Calculations on HfOsSi in Ima2, No. 46 (at the r2SCAN equilibrium geometry, lattice constants ordered c < a < b) with LAK + Boltzmann transport with a constant relaxation time (remark: the same calculation in r2SCAN missed its lab check on Hall coefficients for a constant mean free path; so anisotropic that a polycrystal's value can lie far from the mean) yield a weak-field ordinary Hall coefficient at 295 K with the magnetic field along the a axis of 5.32 ×10⁻¹⁰ m³/C, a low-field ordinary Hall constant at 295 K for a field applied along the b direction (positive if hole-like) of 7.03 ×10⁻¹⁰ m³/C, a 295 K low-field ordinary Hall coefficient (B along c, electrons negative, holes positive) of -1.22 ×10⁻¹⁰ m³/C and an ordinary ⟨RH⟩ (295 K, B → 0, orientation average) of 3.71 ×10⁻¹⁰ m³/C.

Calculations on La5Pb3As in P63/mcm, No. 193 (relaxed using the r2SCAN functional) with HSE06 + Boltzmann transport with a constant relaxation time (remark: the same calculation in r2SCAN missed its lab check on Hall coefficients for a constant mean free path; its Fermi surface is small, so slight doping could change this greatly; this method found a gap on its coarse mesh, which may be false; the mean Hall coefficient's sign depends on the scattering that is assumed) yield a weak-field ordinary Hall coefficient at 295 K with the magnetic field along the a axis of 357 ×10⁻¹⁰ m³/C, a 295 K low-field ordinary Hall coefficient (B along c, electrons negative, holes positive) of -205 ×10⁻¹⁰ m³/C and an ordinary ⟨RH⟩ (295 K, B → 0, orientation average) of 170 ×10⁻¹⁰ m³/C.